{"formula": "Na4H2O2BrCl", "sg": "Pm", "xc": "r²SCAN+D4", "me* [m_e]": 0.40}